DFT results

r2SCAN+rVV10 run on antipolar Pbca-ZrO₂ with 6.25% of the host cations replaced by lanthanum and 6.25% by tantalum, zero external stress, random alloy modelled by one Zr₂₈La₂Ta₂O₆₄ SQS finished: effective coordination number (ECN) of La = 6.9, average bond length of La = 2.379 angstrom, effective coordination number (ECN) of Zr = 6.8, average bond length of Zr = 2.151 angstrom, effective coordination number (ECN) of Ta = 6.8, average bond length of Ta = 2.054 angstrom
HSE06-D3(BJ)//r2SCAN+rVV10 run on otherwise H-covered Si(110), reaction SiH3Cl(g) → SiH3* + Cl* (dissociative adsorption) at two bonded surface atoms (bare Si and bare Si), 1.25 nm² cell (remark: r2SCAN+rVV10 missed its lab check on barriers) finished: activation barrier relative to the adsorbed state = 0.11 eV, transition-state energy relative to the separated reactants = -0.40 eV, reverse barrier = 2.14 eV, effective energy barrier (largest climb from any state to any later state on the path) = 0.11 eV
RPBE on rescaled r2SCAN geometries run on Ni3Al [Pm-3m], B trapped at a vacancy of Ni, B next to 5 Ni, including the vacancy's formation, B taken from α-rhombohedral B, removed Ni referred to the pure element (remark: not checked against measurements; run without spin, though r2SCAN would give the crystal moments) finished: E_sol (no ZPE) = 0.38 eV
DFT (r2SCAN) run on amorphous oxide with a metal composition of In:Ga:Zn = 2:1:1, In atom (bonded to 5 O; to 6 O without the defect; 2.07 Å from the defect) at an O vacancy (charge 0; the missing O was bonded to 1 In, 1 Ga and 1 Zn; nearest metals Zn at 1.5 Å, Ga at 1.7 Å, In at 2.1 Å, Ga at 2.9 Å and Zn at 3.5 Å) (remark: such values missed their lab check, which had only other elements; a learned potential made the glass; the sign means little, as η is near 1) finished: ¹¹⁵In quadrupolar coupling constant C_Q = -199 MHz, asymmetry ηQ of the quadrupole coupling tensor = 0.98
DFT (r2SCAN) run on an O vacancy near the interface of HfO2/SiO2 on Si0.75Ge0.25(001) strained to Si, 0.3 Å into the Si0.75Ge0.25 from interface 1, the upper (001) face of Si0.75Ge0.25 against SiO2, total charge 0, reaction: Si-Si + HF → Si-F + H-Si (remark: one path at one site in one model; not checked against measurements) finished: EIS relative to neutral site + HF(g) = 0.11 eV, ETS − E(site⁰) − E(HF, gas) = 1.26 eV, final-state energy on the reaction path, measured from the unreacted neutral site and isolated HF = -0.43 eV
r2SCAN+rVV10//rev-vdW-DF2 run on an adlayer of HfCp on Hf/N-terminated HfN(100), 1.03 nm² cell (remark: not checked against measurements; the program warned about an electronic state; may be too high, as it was run without spin) finished: average formation energy per adsorbate at a coverage of 4.9 nm⁻², relative to bulk Hf and gas-phase CH₄ and H₂ = 5.08 eV
optB88-vdW//rev-vdW-DF2 run on AlHCl₂* → AlHCl* + Cl* on the Al-terminated θ-CuAl₂(001) surface (remark: this method puts whole depositions too far uphill) finished: reaction energy with each species adsorbed separately = -0.02 eV
hybrid DFT (HSE06) run on germanium, substitutional Ag atom, net spin moment: 0 μB for charge +1, 1 μB for charge 0 (remark: the spin is unsure; the carrier changes its orbital on the way; such barriers missed their lab check, and real ones can be far lower) finished: Marcus barrier height for hole trapping at the defect with charge 0 = 0.01 eV
DD-r2SCAN + one-dimensional multiphonon theory with HSE06 coupling run on 4H-silicon carbide, Pt substitutional on Si, at the h site of Si, total magnetic moment 2 μ_B for q = 0 and 3 μ_B for q = -1 (remark: the spin is unsure; from an extrapolated curve; other routes probably dominate; such values missed their lab check badly, and real capture can be far faster) finished: direct NMP hole capture cross section, 300 K, charge state -1 = 3.8e-23 cm²
DFT (r2SCAN) run on titanium disilicide [#70], Cl substitutional on Si, lattice parameters ordered a < b < c finished: Ω_rel (supercell size: 192 sites) = 3.5 Å3, shortest defect–Ti distance = 2.50 angstrom, net atomic charge of the Cl defect atom from Bader analysis = -0.83 e
HSE06-D3(BJ)//r2SCAN+rVV10 with a CCSD(T) cluster correction run on SiO₂(101) surface in the α-cristobalite phase with a silanol number of 4.9 OH/nm² (single silanols), etch step (*O)3SiBr + HF(g) + H2O(g) → (*O)2SiBrF + *OH + H2O(g) (HF breaking the Si-O back bond, with H2O as the proton's relay), computational cell spanning 1.63 nm² in the surface plane (remark: not checked against measurements; a better way to the gas may need less) finished: E_des of the gaseous product = 0.68 eV
r2SCAN+rVV10 run on a free-standing (011) film of 8 cation layers cut from polar orthorhombic (Pca21) ZrO2, polar axis c, with 1 × (O replaced by N on the positive face and O replaced by F on the negative face) per 38 Å² cell (remark: not checked against measurements) finished: E_surf (mean of both faces, relative to the crystal and free HF and NH3 and H2O at 0 K) = 1.95 J m⁻², energy relative to the bulk monoclinic (P21/c) phase and free HF and NH3 and H2O at 0 K = 611.2 meV per cation, E(parent bulk) − E(monoclinic P21/c bulk) = 34.8 meV per cation, vacuum-level shift on going from the negatively to the positively polarised face = -0.03 eV
r2SCAN ΔSCF run on low-density amorphous structure of InGaZnO₄ at 5.24 grams per cubic centimetre, O atom (of those within 4 Å) whose 1s level changes most at an O vacancy holding one H (charge -1; with two electrons trapped on metals) (remark: not checked against measurements; a learned potential made the glass; without the cell's charged background, about 0.2 eV higher per unit of positive charge; some sites may ionize in a larger cell; some sites include a lasting rearrangement of the glass; most sites are probably less stable than at charge +1) finished: mean O 1s core-level binding-energy shift over the 4 sites bonded to 1 In, 1 Ga and 1 Zn (relative to the O mean in the defect-free film) = -0.35 eV
DFT (r2SCAN) run on amorphous oxide with a metal composition of In:Ga:Zn = 5:1:6, In atom (bonded to 4 O and 1 H; to 4 O without the defect; 1.98 Å from the defect) at interstitial H (charge -1; as H on metal; nearest metals Zn at 1.9 Å, In at 2.0 Å, In at 2.2 Å, Zn at 3.2 Å and Ga at 3.3 Å) (remark: not checked against measurements; a learned potential made the glass; usually not the lowest form at this charge; without the cell's charged background, about 0.2 eV higher per unit of positive charge; with the core hole its sign may differ) finished: initial-state contribution to the In 1s binding energy shift from the average over In atoms in the defect-free film = 0.29 eV, initial-state In 1s core-level binding energy shift relative to the same atom in the defect-free structure = -0.28 eV
RPBE//rev-vdW-DF2 run on H atom transfer from adsorbed CH₃C to the Si-terminated (112) surface of tetragonal MoSi₂, leaving CH₂C* (remark: not checked against measurements; the surface itself rearranges) finished: reaction energy with each species adsorbed separately = 0.24 eV
ωB97M-V/SMD//B3LYP-D4 run on the aqueous cleavage of the Si-N bond of SiF-NH at a corner of the cage Si4(NH)6, whose other corners bear H (a cluster model of silicon nitride) by F⁻, 3 further explicit waters, etchant at 1 mol/L, associative path (remark: this method missed its lab check; ωB97M-V's Si-N barriers are far below those from measured etch rates) finished: gas-phase electronic contribution to the activation free energy at 25 °C = -63.2 kJ/mol, implicit solvation term in ΔG‡ (25 °C) = 43.5 kJ/mol, ΔZPVE term in ΔG‡ (25 °C) = 16.4 kJ/mol, thermal enthalpy contribution to the Gibbs free energy of activation at 25 °C = -4.9 kJ/mol, entropic contribution (−TΔS‡) to the Gibbs free energy of activation at 25 °C = 67.4 kJ/mol
LAK on r2SCAN geometries run on amorphous In-Ga mixed oxide with a molar In-to-Ga ratio of 3:1, O atom (bonded to 3 In; 1.68 Å from the defect) at interstitial H (charge +1; as a hydroxyl; nearest metals Ga at 2.3 Å, In at 2.6 Å, In at 2.8 Å, In at 3.0 Å and In at 3.0 Å) (remark: such values missed their lab check; a learned potential made the glass) finished: ¹⁷O quadrupolar coupling constant C_Q = 2.60 MHz
LAK run on In₂Pt [#225], r2SCAN-relaxed structure finished: average carrier speed at the Fermi level = 12.4 ×10⁵ m/s
hybrid DFT (HSE06) run on gallium nitride, N monovacancy next to a H interstitial, charge +1, spin 1/2, about Cs symmetry, nucleus: H with 2 Ga at 1.79 Å, part of the defect, 2.5 Å from the atom with the most spin (remark: this charge is never the stable one) finished: smallest-magnitude principal value of the ¹H hyperfine tensor = 109 MHz, ¹H hyperfine parameter A2 (principal values ordered by magnitude) = 112 MHz, ¹H principal hyperfine coupling constant (largest in magnitude) = 130 MHz
transition-state theory on optB88-vdW//r2SCAN+rVV10 run on clean tungsten (110) surface, reaction AlMe3 → AlMe2* + Me* (AlMe3 = trimethylaluminium) at a full inhibitor layer of aniline (bound by aniline → C6H6N* + ½ H2; 2.0 per nm²), 1.48 nm² supercell, gas pressure 10 Pa (remark: not checked against measurements; with estimated vibrations) finished: log10 of the gross forward rate per site in s⁻¹ at 250 °C, not corrected for the reverse reaction = 4.4
PBE0-D3(BJ)/SMD//B3LYP-D4 run on aqueous cleavage of the Ge-N bond of Ge(OH)3-NHGeH3 (a cluster model of germanium oxynitride) by HCl, associative route in 1 M pre-associated etchant with 3 extra explicit solvent waters (remark: this method missed its lab check) finished: overall free-energy barrier ΔG‡ (25 °C, largest climb from the reactants or any earlier minimum) = 42.4 kJ/mol, log10 of the per-bond transition state theory rate in s⁻¹ at 25 °C with 1 M preformed etchant complex = 5.4
r2SCAN-D4/SMD//B3LYP-D4 with no outer waters and a literature proton hydration energy run on the aqueous equilibrium [Bi(H2PO4)(H2O)7]²⁺ ⇌ [Bi(H2PO4)(OH)(H2O)4]⁺ + 2 H2O + H⁺, ligand, in any protonation state: phosphate (remark: the same calculation in ωB97M-V/SMD missed its lab check; the method's mean absolute error on like measurements is 4.0 log units) finished: dissociation constant (pKa, 25 °C) = -2.1
PW6B95-D3(BJ)//ωB97X-D3(BJ) run on gas-phase reaction H2O + Si(OH)3(Si(OH)3) → SiH(OH)3 + Si(OH)4, second reactant: a molecular model of an oxygen vacancy, which is an Si-Si bond; surface modeled: silica (remark: not checked against measurements) finished: ΔH‡ (298 K, singlet path, vs. separated reactants) = 117.9 kJ/mol
rev-vdW-DF2 run on CH₃CC on N/Ru(0001) at an N precoverage of 3.9 atoms/nm², 1.02 nm² of surface per periodic cell (remark: the search may have missed a lower arrangement of the layer) finished: Bader net charge Q_ads = -0.49 e, adsorption-induced work function change = -0.49 eV, highest-frequency harmonic mode of the adsorbate = 3005 cm⁻¹
DD-RSH-CAM run on wurtzite cadmium selenide, P substitutional on Se finished: nearest-neighbor P-Cd distance (charge state 0) = 2.53 angstrom, off-center displacement of P (charge state 0) = 0.08 angstrom, nearest-neighbor P-Cd distance (charge state -1) = 2.48 angstrom, off-center displacement of P (charge state -1) = 0.02 angstrom
RPBE run on lithium tantalate [#161], structure type LiNbO₃, compressive load ∥ [0001], other σij = 0 finished: compressive Cauchy stress at a compressive strain of 12% = 25.4 GPa
ωB97M-V//ωB97X-D3(BJ) run on gas-phase dissociative ionization e⁻ + Sc(SiMe3)Cl2 → ScCl2 + SiMe3⁺ + 2 e⁻ (remark: not checked against measurements) finished: thermodynamic energy threshold E_thr at 0 K = 8.32 eV
hybrid DFT (HSE06) run on interstitial H atom in the vicinity of the a-SiO₂/a-InGaZnO₄ interface, depth of 0.6 Å in amorphous SiO₂ from interface 2, 1 O neighbor(s) in charge state +1, 1 Si neighbor(s) in charge state -1 (remark: one site in one model; its depth differs with its charge) finished: total spin magnetic moment (q = -1) = 0.00 μB, minimum bond length at the H atom (H–Si bond), charge state -1 = 1.448 angstrom, atomic charge of H in the intrinsic atomic orbital basis, charge state -1 = -0.17 e
HSE06+D3(BJ)//r2SCAN+rVV10 run on 4-atom copper cluster adsorbed on the hydrogen-passivated Si₀.₅Ge₀.₅(100)-(2×1) surface (one H on every dimer atom), non-reacted adsorption configuration (remark: the same calculation in r2SCAN+rVV10 missed its lab check; an atom lies within the surface; rests on an intact structure that is metastable against reacting with the surface; the flat form isn't level) finished: energy of the heaped or upright form less the flat-lying form = 0.18 eV
TASK run on missing O atom near the interface of amorphous Al₂O₃ with amorphous SiO₂, interface 2, depth 2.1 Å into a-Al₂O₃, 3 aluminum neighbors (remark: one site in one model; includes a wider rearrangement of the stack; the same calculation in HSE06 missed its lab check) finished: effective correlation energy U for defect charge q = 0 = 3.36 eV
B2GP-PLYP-D3(BJ)//ωB97X-D3(BJ) run on the gas-phase dissociative electron attachment e⁻ + MoCl3(NEtMe) → MoCl2(NEtMe)⁻ + Cl (remark: not checked against measurements) finished: thermodynamic energy threshold E_thr at 0 K = 2.37 eV
ωB97X-D3(BJ) run on gaseous AlH2I, name: dihydridoiodoaluminium finished: Hirshfeld partial charge on aluminum = 0.46 e, Hirshfeld charge on each H atom = -0.15 e, Hirshfeld partial charge on iodine = -0.16 e